{"compound": "SrSnBi₄", "space_group": "C2/m, #12", "method": "r2SCAN+rVV10", "PDOS(EF) of strontium 4d orbitals per eV per atom of Sr": 0.15, "PDOS(EF) of tin 5s orbitals per eV per atom of Sn": 0.062, "PDOS(EF) of tin 5p orbitals per eV per atom of Sn": 0.27, "PDOS(EF) of bismuth 6s orbitals per eV per atom of Bi": 0.030, "PDOS(EF) of bismuth 6p orbitals per eV per atom of Bi": 0.34}
{"compound": "Ir₂Ga", "space_group": "Cmc2₁, #36", "method": "r²SCAN", "ρλ figure of merit along the worst transport axis [×10⁻¹⁶ Ω m²]": 17.4}
{"compound": "ZnHf(SO₄)₃", "space_group": "R3c, #161", "method": "r²SCAN", "m* of holes parallel to the (001) plane [m₀]": 10, "effective hole mass along the crystallographic c axis [m₀]": 5.6}
{"compound": "Ca₂PdPt₃Ga₄", "space_group": "P4̄m2, #115", "method": "r²SCAN", "n(Ga 4p) per atom summed over filled states": 2.3, "occupied Ga 4p band center relative to the Fermi level [eV]": -3.48}
{"compound": "TmMn₆Ga₂Sn₄", "space_group": "P6/mmm, #191", "method": "r²SCAN", "net magnetic moment excluding 4f moments [μB per formula unit]": 0.00}
{"compound": "Sc₆FeBi₂", "space_group": "P6̄2m, #189", "method": "r²SCAN", "n(Sc 3d) per atom summed over filled states": 1.9, "occupied Sc 3d band center relative to the Fermi level [eV]": -1.41, "n(Fe 3d) per atom summed over filled states": 6.8, "occupied Fe 3d band center relative to the Fermi level [eV]": -2.44, "n(Bi 6s) per atom summed over filled states": 1.7, "occupied Bi 6s band center relative to the Fermi level [eV]": -11.49}
{"compound": "LiMnSnS₄", "space_group": "Imma, #74", "method": "r2SCAN shifted to the HSE06 gap", "refractive index in the long-wavelength limit": 2.87, "optical dielectric constant": 8.25, "index of refraction at 589 nm": 2.50, "birefringence in the long-wavelength limit": 0.152, "refractive-index anisotropy at 589 nm": 0.433, "direct absorption onset at α = 1 μm⁻¹ [eV]": 1.14}
{"compound": "Mg₂Ag₆Zn", "space_group": "P4₂/mnm, #136", "method": "r²SCAN", "mean atomic volume [A^3/atom]": 17.0}
{"compound": "Ca(XeF2)4(AsF6)2", "space_group": "P21", "method": "r2SCAN+rVV10", "electron effective mass parallel to the layers [m₀]": 1.9, "electron effective mass for density of states calculations [m₀]": 2.3, "effective density of states in the conduction band at room temperature [per cm³]": 8.9e+19, "CB1–CB2 separation [eV]": 0.00, "hole effective mass [m₀]": 47, "density-of-states mass md* for holes [m₀]": 18}
{"compound": "LiBaAsF6", "space_group": "P312", "method": "r²SCAN", "n(Ba 5p) per atom summed over filled states": 5.9, "band center ε_5p − E_VBM of occupied Ba states [eV]": -10.81, "n(As 4s) per atom summed over filled states": 1.8, "band center ε_4s − E_VBM of occupied As states [eV]": -7.09, "n(As 4p) per atom summed over filled states": 1.2, "band center ε_4p − E_VBM of occupied As states [eV]": -5.49}
{"compound": "BaBe2(BO3)2", "space_group": "Fddd", "method": "r2SCAN shifted to the HSE06 gap", "direct absorption onset at α = 1 μm⁻¹ [eV]": 7.94, "calculated excess of the optical onset over the energy gap [eV]": 0.56, "direct absorption onset at α = 10 μm⁻¹ [eV]": 8.56, "absorption coefficient at 589 nm from direct transitions [per μm]": 0.00, "ideal solar cell efficiency η (thickness L = 0.5 μm, direct absorption) [%]": 0.0}
{"compound": "Te₃Se", "space_group": "Cmmm, #65", "method": "r2SCAN+rVV10", "imaginary dielectric function ε2 (interband only) at 3 eV": 0.92, "imaginary dielectric function ε2 (interband only) at 5 eV": 0.26}
{"compound": "K₂CrTe₃O₁₂", "space_group": "C2/m, #12", "method": "r²SCAN", "Néel point [K]": 15, "mean-field ordering temperature [K]": 21, "paramagnetic Curie–Weiss temperature [K]": 9.1, "bandwidth of the spin-wave dispersion [meV]": 9.9, "largest spin-wave velocity [km/s]": 2.7, "smallest spin wave velocity [km/s]": 1.2}
{"compound": "Ni6Zn5Ge", "space_group": "Cmmm", "method": "r²SCAN", "mean atomic volume [A^3/atom]": 11.7}
{"compound": "Mg5CdO6", "space_group": "C2/m", "method": "r²SCAN", "E(VB) − E(VB−1) [eV]": 0.39}
{"compound": "YCrMoO₆", "space_group": "P3̄1c, #163", "method": "r2SCAN+U", "VBM offset between the two spin channels [eV]": 1.34, "opposite-spin conduction band edge above the CBM [eV]": 0.17}
{"compound": "AlTi₂O₄", "space_group": "I4̄, #82", "method": "r2SCAN+U", "first-neighbor distance r(Al–O) [Å]": 1.77, "first-neighbor distance r(Ti–O) [Å]": 2.06}
{"compound": "AgCl₄F", "space_group": "C2/c, #15", "method": "r2SCAN+rVV10", "nearest-neighbour Cl–Cl distance [Å]": 2.06, "first-neighbor distance r(Cl–F) [Å]": 2.29, "first-neighbor distance r(Ag–F) [Å]": 2.30}
{"compound": "SrCuAs₂O₇", "space_group": "P2₁/c, #14", "method": "r²SCAN", "ΔHf [eV atom⁻¹]": -1.73}
{"compound": "BaSr₂O₃", "space_group": "P3̄m1, #164", "method": "r2SCAN shifted to the HSE06 gap", "direct absorption onset at α = 1 μm⁻¹ [eV]": 4.16, "calculated excess of the optical onset over the energy gap [eV]": 0.01, "direct absorption onset at α = 10 μm⁻¹ [eV]": 4.70, "absorption coefficient at 589 nm from direct transitions [per μm]": 0.00, "ideal solar cell efficiency η (thickness L = 0.5 μm, direct absorption) [%]": 0.0}
{"compound": "Ti₃Zn", "space_group": "Pmmn, #59", "method": "r²SCAN", "hyperbolic window width [eV]": 0.00, "average interband ε₂ between 800 and 2500 nm": 44}
{"compound": "NbCrPt₂", "space_group": "P4/mmm, #123", "method": "r²SCAN", "free-carrier plasma frequency [eV]": 5.00, "rms band velocity at the Fermi level [×10⁵ m/s]": 4.13, "ρ0λ product [×10⁻¹⁶ Ω m²]": 9.62, "minimum plasma frequency [eV]": 4.57, "maximum plasma energy ħω_p [eV]": 5.76, "ρ × λ (best axis) [×10⁻¹⁶ Ω m²]": 7.94}
{"compound": "Ag₆AlSb", "space_group": "P4/mmm, #123", "method": "r²SCAN", "PDOS(EF) of silver 4d orbitals per eV per atom of Ag": 0.049, "PDOS(EF) of aluminum 3p orbitals per eV per atom of Al": 0.50, "PDOS(EF) of antimony 5s orbitals per eV per atom of Sb": 0.049, "PDOS(EF) of antimony 5p orbitals per eV per atom of Sb": 0.52}
{"compound": "RbF", "space_group": "Pm3̄m, #221", "method": "r²SCAN", "mean Bader effective charge QB of Rb [e]": 0.88, "mean Bader effective charge QB of F [e]": -0.88}